Pd$_2$Au$_3$In$_3$ (space group No. 189) was studied in r2SCAN+rVV10, where its volume equals 18 Å³/atom.

The (100) surface of Sn2O3 (space group P21/c) was studied in r2SCAN+rVV10, where its ionization potential equals 5.6 eV.